First-principles data

- Ba2ZnPtO6 in Fm-3m: DFT-r2SCAN Im ε_inter at ħω = 3 eV 0.88, Im ε_inter at ħω = 5 eV 4.2
- K2Ca2WO6 in C2/m: r2SCAN + SOC valence-band spin-splitting energy 0.00 meV, k-linear spin-splitting coefficient of the valence band 0.00 eV Å, conduction-band spin splitting Δc 0.00 meV, spin-splitting coefficient αCB 0.00 eV Å